clean Ru(0001) surface, reaction MoCl5 → MoCl4* + Cl* at a full inhibitor layer of aniline (bound by aniline → C6H6N* + ½ H2; 1.9 per nm²), A = 1.57 nm² per cell / optB88-vdW//r²SCAN+rVV10 (remark: not checked against measurements; other bonds change too; the inhibitors move aside, over an unknown barrier) / reaction energy (from the separated reactants to the adsorbed products) -4.70 eV
decomposition of surface-bound CHNH to surface-bound HCN and hydrogen adatom on Mo(321) / r²SCAN+rVV10//rev-vdW-DF2 (remark: not checked against measurements) / reaction energy (each species adsorbed separately) -0.88 eV
surface reaction W(OH)* + H* = W* + H2O* on the (110) facet of W / r²SCAN+rVV10//rev-vdW-DF2 (remark: this method puts whole depositions too far uphill) / reaction energy (each species adsorbed separately) 1.62 eV
dissociation of adsorbed CHOH into adsorbed CH and OH on Ni/Si-terminated NiSi(010) (lattice parameters b < a < c) / optB88-vdW//rev-vdW-DF2 (remark: not checked against measurements) / reaction energy (each species adsorbed separately) -1.38 eV
surface reaction PH(ads) → H(ads) + P(ads) on Al/Ir-terminated IrAl(110) / optB88-vdW//rev-vdW-DF2 (remark: not checked against measurements) / reaction energy (each species adsorbed separately) -0.46 eV
bond scission of adsorbed SiCl3CH3 that gives CH3* and SiCl3* on the Si-terminated (110) surface of Mo3Si / optB88-vdW//rev-vdW-DF2 (remark: not checked against measurements) / reaction energy (each species adsorbed separately) -0.64 eV
a-HfO2 with an OH site density of 6.7 sites/nm², reaction toluidine → toluidine* (which only swaps a proton with the surface; toluidine = p-toluidine), A = 1.19 nm² per cell / rev-vdW-DF2//r²SCAN+rVV10 (remark: not checked against measurements; one patch of a glass that a learned potential made; other bonds change too; the step only swaps a proton, and leaves the molecule whole) / reaction energy (from the separated reactants to the adsorbed products) -1.30 eV
reaction Ti(CH3NCH2)(N(CH3)2)* → Ti(N(CH3)2)* + CH3NCH2* on Si/Ti-terminated C54-TiSi2(131) (axes a < b < c) / r²SCAN+rVV10//rev-vdW-DF2 (remark: this method puts whole depositions too far uphill) / reaction energy (each species adsorbed separately) 0.96 eV
bare TiN(100), reaction Et2S → C2H5S* + C2H5* (Et2S = diethyl sulfide), 1.16 nm² cell / rev-vdW-DF2//r²SCAN+rVV10 (remark: not checked against measurements) / reaction energy (from the separated reactants to the adsorbed products, with the surface annealed) -1.25 eV
a-Al2O3 with an OH site density of 7.2 sites/nm², reaction [C4H10O3Si]H* + MoO2Cl2 → [C4H10O3Si]MoO2Cl* + HCl at a full inhibitor layer of butyltrihydroxysilane (bound by Si(nBu)(OH)3 + OH* → SiC4H11O3* + H2O; 3.6 per nm²), less one molecule per cell,, A = 1.11 nm² per cell / HSE06-D3(BJ)//r²SCAN+rVV10 (remark: not checked against measurements; one patch of a glass that a learned potential made; the reference layer relaxed to a lower form; the separated products may be too high; the slab has a lower form) / reaction energy (from the separated reactants to the separated products) -0.05 eV
Si0.5Ge0.5(100)-(2×1) surface, each dimer atom capped by one F, etch step (*Ge)SiF3 + HF(g) → *GeH + SiF4(g) (HF breaking the last Si-Ge back bond; once the site has reacted with 2 F2), 1.22 nm² cell, Si site starting with 1.56, 1.59 and 1.59 Å bonds to F and one 2.36 Å bond to Ge / HSE06-D3(BJ)//r²SCAN+rVV10 with a ωB97M-V cluster correction (remark: not checked against measurements; one random arrangement of the alloy; other bonds change too) / reaction energy (from the separated reactants to the separated products) -1.15 eV / reaction energy (from the separated reactants to the adsorbed products, before desorption) -1.59 eV / desorption energy of the gaseous product 0.44 eV
the reaction CH3CC* → CH2CC* + H* on Ni(111) / optB88-vdW//rev-vdW-DF2 (remark: not checked against measurements) / reaction energy (each species adsorbed separately) 0.24 eV
clean GaAs(001)-β2(2×4), strained by +3.0% in its plane, reaction 2 As (top layer) → As2(g) + a dimer vacancy (desorption of a group V dimer) at the two atoms of one dimer (bare As and bare As), first-layer dimer, supercell area 2.71 nm² / RPBE//r²SCAN+rVV10 (remark: not checked against measurements; for the first to leave a perfect terrace) / reaction energy (to the separated products) 2.42 eV
CHCHC* + O* → CCHC* + OH* step on the (111) surface of Rh / RPBE//rev-vdW-DF2 (remark: not checked against measurements) / reaction energy (each species adsorbed separately) 0.58 eV
a-Ta2O5 with an OH site density of 4.7 sites/nm², reaction [C4H9S]* + Ru(tmm)(CO)3 → [C4H9S]Ru(tmm)(CO)2* + CO (Ru(tmm)(CO)3 = tricarbonyl(trimethylenemethane)ruthenium) at a full inhibitor layer of butanethiol (bound by BuSH + OH* → C4H9S* + H2O; 3.1 per nm²), A = 1.27 nm² per cell / r²SCAN+rVV10 (remark: not checked against measurements; one patch of a glass that a learned potential made; the slab has a lower form) / reaction energy (from the separated reactants to the adsorbed products) 0.80 eV / reaction energy (from the separated reactants to the separated products) 0.94 eV
W(CH3)6* + H* → W(CH3)5* + CH4* on Si-terminated tetragonal WSi2(112) / optB88-vdW//rev-vdW-DF2 (remark: this method puts whole depositions too far uphill) / reaction energy (each species adsorbed separately) -0.91 eV